Calculations on an O atom (of a hydroxyl; neighbours In at 2.08 Å (which has 4 O), In at 2.15 Å (5 O); H at 0.981 Å; 0.98 Å from the defect) at an O vacancy holding two H (charge +2; as one H on metal and a hydroxyl; the missing O was bonded to 4 In; nearest metals In at 2.3 Å, In at 2.3 Å, In at 2.3 Å, In at 2.6 Å and Ga at 3.6 Å) in a-InGaZnO₄ at a low density of 5.53 g/cm³ with LAK on r2SCAN geometries (remark: such values missed their lab check; a learned potential made the glass; the sign means little, as η is near 1) yield a ¹⁷O NMR quadrupolar coupling parameter C_Q of 5.97 MHz and a quadrupolar asymmetry parameter ηQ of 0.94.